Computed values

Al4SiC4 (space group P63mc), (21-30) surface, ending in Al3C2 over Al2Si2C4
functional: r²SCAN
filled surface states above valence top: 0.16 eV
empty surface states below conduction bottom: 0.19 eV
tensile surface stress averaged over directions: 1.0 N/m

CsVO2(SeO3) (space group P21), (100) surface, ending in O over O and Se, from the bulk band edges
functional: r²SCAN
ionization potential: 6.9 eV